First-principles data

According to HSE06 hybrid DFT, La2IrRhAu (Pm) has a calculated band gap Eg of 0.00 eV.

At the GGA-PBEsol level, tetragonal V2Ru4GaSi (No. 131) shows a calculated band gap Eg of 0.00 eV.

According to r2SCAN meta-GGA, the (110) surface of Zr2Ta2Rh (I4/mmm) (9.4 Å film) has a calculated band gap Eg of 0.00 eV.

According to HSE06 hybrid DFT, the (110) facet of cubic ScAuZnAl (No. 216) (t_film = 6.8 Å) has a calculated band gap Eg of 0.00 eV.

According to HSE06 hybrid DFT, the (100) facet of tetragonal MoPtNi2 (No. 119) (t_film = 5.4 Å) has a calculated band gap Eg of 0.00 eV.

According to r2SCAN meta-GGA, the (010) facet of monoclinic Li2UTe3 (No. 12) (t_film = 12.7 Å) has a calculated band gap Eg of 0.31 eV.

According to M08-SO, monoclinic InAl4GaTe3Se3 (No. 8) has a calculated band gap Eg of 3.95 eV.

At the HSE06 hybrid DFT level, the (010) surface of BiTeS (C2/m) (6.4 Å film) shows a calculated band gap Eg of 0.00 eV.